Formula; Symmetry; Theory; Refractive index in r2SCAN; Birefringence in r2SCAN
Al1 Mo1 Nb1 O7; R3; r2SCAN, on the structure from r2SCAN, of the electrons alone; 1.691; 0.095
Cu1 K1 S3 Th1; Cmcm; r2SCAN, on the structure from HSEsol, of the electrons alone, at long wavelengths; 2.280; 0.474